Calculated properties

LDA gives FeNi2HgN [P4/mmm] a magnetic moment of 0.42 μB/atom.
HSE06 predicts that MAX-phase CGaMn₂ has a magnetic moment of 1.48 μB/atom.
vdW-DF-C09 predicts that cubic AlIrTiW [No. 216] (in the unit cell of NbIrTiAl) has a magnetic moment of 0.00 μB/atom.
GGA-PBEsol gives CoCu2 [P-3m1] a magnetic moment of 0.48 μB/atom.